Computed values

| crystal | space group | system | functional | result |
|---|---|---|---|---|
| monoclinic ScInN2 | P2/m | - | r²SCAN | ΔEf -1.0 eV/atom |
| tetragonal Zr2Cr3Si5 | P4/mnc | - | r²SCAN | crystallographic density Dx 5.47 g/cm^3; energy relative to competing phases 94 meV/atom; atomization energy per atom 4.96 eV/atom; density of states at the Fermi level 0.44 per eV per atom |
| tetragonal Ca3O2 | P4/nmm | - | r²SCAN | atomic volume 20 A^3/atom |
| trigonal AgAlO2 | P31m | - | r²SCAN | crystallographic density Dx 4.63 g/cm^3; energy relative to competing phases 151 meV/atom; atomization energy per atom 5.07 eV/atom |
| rhombohedral Ga2GeTe3 | R3m | - | optB86b-vdW | ΔEf -0.2 eV/atom |
| monoclinic ZrTiCr2Ge2 | P21/m | double counting: fixed, bands: pbesol, kelvin: 300 | PBEsol+DMFT at 300 K with a fixed double counting, paramagnetic | DMFT gap in the paramagnetic phase 0.0 eV; m*/m_DFT from DMFT 2.91; DMFT-calculated electronic heat capacity coefficient per f.u. 58.6 mJ/(mol K²); largest PM-state long-lived site magnetic moment along one axis calculated with DMFT 1.35 Bohr magnetons; largest unscreened (instantaneous) local moment along one axis within DMFT 2.61 Bohr magnetons |
| rhombohedral LiFeS2 | R3m | - | r²SCAN | ΔEf -0.8 eV/atom |
| tetragonal YCo4Al8 | I4/mmm | - | r²SCAN | shear modulus 92 GPa; Young's modulus 222 GPa |
| Sr2Pb2MnFeTaWO12 | Cc | (110) surface | r²SCAN | E_surf 0.8 J m-2 |
| orthorhombic Ti2AuGa | Pmmn | - | r²SCAN | computed energy band gap 0.0 eV |
| orthorhombic CsCuHfS3(210) surface | Pnma | - | r²SCAN | E_surf 0.4 J m-2 |
| rhombohedral Ta5W2Fe6 | R-3m | - | r²SCAN | maximum local magnetic moment 2.34 Bohr magnetons; spontaneous magnetization 0.00 T; modulus of the electron spin polarization P(EF) 0.00 %; energy advantage of parallel spin alignment over the best alternative arrangement -44 meV per magnetic atom |